compound; space group; system; theory; remark; result; experiment
MgZnS2; Cm; -; PET-OMat-S (machine-learned potential); -; volume 22 Å³ per atom; -
fluorite-type LuH₂(110) surface; Fm3̄m; 5.3-Å-thick slab; PET-OMat-S (machine-learned potential); -; γ_surf 1.2 J/m2; -
Bi₃SbS₂Te₄; -; free-standing 2D crystal; LAK; doubtful; CBM depth below vacuum 4.0 eV; -
SnPbSi₂Ge₄; Pm; -; DFT-PBE; -; "average bond length from Si to its 4 closest atoms 2.503 angstrom; average bond length from Pb to its 4 closest atoms 2.695 angstrom"; -
Cd₂TiSnO₆; R3; -; MACE-MPA-0 (machine-learned potential); -; Debye temperature Θ_D from the average sound velocity 358.1 K; -
NaLiC2; Imm2; -; DFT (r2SCAN); -; "maximum phonon frequency at Γ (simulation cell) 1921 1/cm; ΔH_mix relative to LiC (Immm) and NaC (Immm) 60.60 meV/atom"; -
YSc₂N₃(001) surface; Immm; 9.8-Å-thick slab; HSEsol; -; calculated band gap 1.0 eV; -
AlInGa₄As₆(010) surface; Cm; 12.2-Å-thick slab; HSE06@PBE; -; calculated band gap 1.4 eV; -
H₄SnN₂F₂; C2/m; free-standing 2D crystal, 1 layer thick; rev-vdW-DF2; -; calculated band gap 3.5 eV; -
ordered Al₀.₅Ga₁.₅O₃; R3; -; DFT-PBEsol; -; "a 4.944 angstrom; lattice constant c 13.34 angstrom"; -
TiTaC₂; P4/mmm; -; DFT-PBE; -; formation energy -0.8 eV/atom; -
ordered GeS₀.₂₅Te₀.₇₅; Pm; neutral point defect V_Ge (site 3 of 4), 32-atom cell, μ_i = μ_i(pure element); DFT-PBEsol; -; defect formation energy 0.6 eV; -
ordered Hg₀.₅Cd₀.₅Se; P3m1; -; DFT-PBE; -; volume 30 Å³ per atom; -
ZrSi5N8; I-4; neutral Zr-on-Si antisite (site 2 of 2), 28-atom cell, from the pure elements; DFT-PBE; -; defect formation energy -1.6 eV; -
Ga3PAs2; Imm2; (100) surface, 3.9 Å film; DFT-PBE; -; CBM depth below vacuum 3.5 eV; -
CdTe(110) surface; -; 9.3-Å-thick slab; vdW-DF-C09; -; CBM depth below vacuum 3.7 eV; CdTe (F-43m): electron affinity = 4.28 eV (p-type)
B2 CoAl; Pm-3m; -; EAM (force field); -; volume 13 Å³ per atom; -
InN; -; slab model of the (110) surface, around 11 angstroms thick, outermost indium swapped out for gallium; DFT-PBE; -; VBM depth below vacuum 5.5 eV; -
TiHf₃NbC₅; Cm; neutral point defect V_Hf (site 3 of 3), supercell size: 30 atoms; DFT-PBEsol; -; "mean radial displacement of the defect's first coordination shell (positive outward) 0.104 angstrom; largest atomic shift in the host crystal 0.117 angstrom"; -
Ir₃Te₄Se₄; P1̄; neutral point defect Seᵢ, supercell size: 33 atoms; DFT (r2SCAN); -; electronic density of states near the Fermi level (within about 0.4 eV) 0.429 states/eV per atom; -
ordered GeS₀.₅Se₀.₅; P2₁/m; -; rev-vdW-DF2; -; volume 22 Å³ per atom; -
ordered ZnSe₀.₅Te₀.₅; P3m1; -; PBE0; -; "calculated max. energy gap near E_F 2.222 eV; calculated gap between the highest occupied and lowest unoccupied levels 2.222 eV"; ZnSe0.5Te0.5 (alloy, F-43m): band gap = 2.12 eV
HfZrTiSiO₈; Imm2; -; DFT-PBEsol; -; volume 11 Å³ per atom; -
ordered TlAlS₀.₅Se₁.₅; P3m1; -; PBE+D3(BJ); -; "a 3.865 angstrom; lattice constant c 16.50 angstrom; density ρ 5.691 g cm⁻³; nearest-neighbor distance averaged over all atoms 2.557 angstrom; average bond length from Al to its 4 closest atoms 2.527 angstrom"; -